Calculated properties

1. CsTiTeSe (space group Cc): DFT-PBEsol polycrystalline P-wave velocity 2.199 km/s, polycrystalline transverse sound velocity 1.151 km/s, elastic Debye temperature θ_D 114.9 K
2. Pt3Pd2Zn4 (space group P-3m1), (11-20) surface, 8.5 Å film: DFT-PBEsol average DOS within approximately ±0.2 eV of the Fermi level 0.348 states/eV per atom
3. Cs3KSc4Te8 (space group Imm2): DFT-PBEsol enthalpy of formation -1.24 eV atom⁻¹
4. Ti3Ni4Si4 (space group C2/m), neutral V_Ti (13-fold site), 33-atom supercell, referenced to the pure elements: DFT-r2SCAN E_form 3.70 eV
5. Hf5In3 (space group P4/mmm): DFT-PBEsol average DOS within approximately ±0.2 eV of the Fermi level 0.910 states/eV per atom, VRH shear modulus G 43.26 GPa, Young's modulus E in the Hill approximation 113.7 GPa, elastic modulus C11 193.4 GPa, elastic modulus C12 21.01 GPa, elastic modulus C13 81.81 GPa
6. MgPb2SSe2 (space group P3m1), (11-20) surface, 10.2 Å film: DFT (LDA) electron affinity (EA) 3.82 eV
7. Hf2CN (space group I41/amd): DFT-PBEsol average DOS within approximately ±0.2 eV of the Fermi level 0.209 states/eV per atom
8. Nb5Mo4Cu (space group P4/mmm): r2SCAN+SOC average DOS within approximately ±0.4 eV of the Fermi level 0.762 states/eV per atom